AuCu₅Pt₂ [#139] was studied in HSEsol, where its electronic DOS in a window of about ±0.4 eV centered on the Fermi energy equals 0.240 states/eV per atom.